G0W0@r2SCAN (with r2SCAN's spin-orbit coupling added) run on Ba2ZnAs2 in Ibam, #72 finished: theoretical direct bandgap Eg,dir (G0W0 with SOC) = 1.44 eV, theoretical energy difference between the lowest direct and fundamental quasiparticle gaps (G₀W₀ including spin–orbit coupling) = 0.12 eV
r2SCAN+rVV10 run on ZrTeS in P3m1, #156 finished: magnetic moment = 0.00 Bohr magnetons per atom
HSE06, as a correction to r2SCAN run on Hg3Mo2O9 in P21/m, #11, (0 0 1) slab (remark: from the mean of two unlike faces) finished: E_vac − EC (HSE06) = 3.42 eV, HSE06 ionisation potential (IP) = 7.10 eV
DFT (r2SCAN) run on HgSb2O6 in P-31m, #162 finished: formation enthalpy = -1.28 eV per atom
hybrid DFT (HSE06) run on simmonsite (Na2LiAlF6) finished: theoretical Eg = 10.05 eV
DFT (r2SCAN) run on Cu7AuP16 in P1 finished: mass per unit volume = 4.82 g/cm³, decomposition energy (negative if stable) = 20 meV per atom, cohesive energy of the solid = 3.69 eV per atom
DFT (r2SCAN) run on AgIr2O6 in P-31m, #162 finished: elongation of the equilibrium crystal habit = 1, flatness of the crystal's equilibrium form = 2.18, surface energy weighted by Wulff facet area fractions = 0.676 J/m^2, 5 nm particle formation energy = -0.557 eV per atom, sphericity of the Wulff shape = 0.83
DFT (r2SCAN) run on Th2Cu in I4/mcm, #140 finished: elongation of the equilibrium crystal habit = 1, flatness of the crystal's equilibrium form = 1.01, surface energy weighted by Wulff facet area fractions = 1.234 J/m^2, 5 nm particle formation energy = 0.164 eV per atom, sphericity of the Wulff shape = 0.96